Computed values

stannite Cu2BeSnS4 / r2SCAN (remark: without LO-TO splitting) / highest optical phonon frequency at Γ: 544 1/cm
TlErSe2 in R-3m / r2SCAN+rVV10 (remark: without LO-TO splitting) / highest optical phonon frequency at Γ: 169 1/cm
KCrSe2 in R-3m / r2SCAN / mean on-site force constant Φii of K: 39 N/m / mean on-site force constant Φii of Cr: 147 N/m / mean on-site force constant Φii of Se: 108 N/m
Co6Ge2Si in No. 38 / PBEsol / ρ(300 K): 120.0 μΩ cm
scheelite-type PbMoO4 / r2SCAN / dimensionless Fröhlich coupling strength for electrons: 4.32 / electron polaron binding energy: 167 meV / Fröhlich α (holes): 4.39 / polaron binding energy for holes: 172 meV / average LO phonon energy: 37 meV
zinc-blende GaN in F-43m, holes / r2SCAN with spin–orbit coupling / (PF/τ)_max (300 K): 22 ×10¹⁰ W/(m K² s) / (PF/τ)_max (600 K): 60 ×10¹⁰ W/(m K² s) / (PF/τ)_max (900 K): 100 ×10¹⁰ W/(m K² s)
terbium cobalt iodide (Tb2Co2I) in No. 194 / r2SCAN / r.m.s. amplitude of thermal vibration of Tb along the c-axis at T = 298 K: 0.085 Å / √⟨u_⊥c²⟩ of Tb at 298 K: 0.096 Å / r.m.s. amplitude of thermal vibration of Co along the c-axis at T = 298 K: 0.120 Å / √⟨u_⊥c²⟩ of Co at 298 K: 0.080 Å / r.m.s. amplitude of thermal vibration of I along the c-axis at T = 298 K: 0.103 Å / √⟨u_⊥c²⟩ of I at 298 K: 0.104 Å
BaMgO2 in P3121, electrons / HSE06 with spin–orbit coupling / Seebeck coefficient at 300 K and a carrier concentration of 1e+18 cm⁻³: -388 μV/K / Seebeck coefficient at 300 K and a carrier concentration of 1e+19 cm⁻³: -199 μV/K / Seebeck coefficient at 300 K and a carrier concentration of 1e+20 cm⁻³: -62 μV/K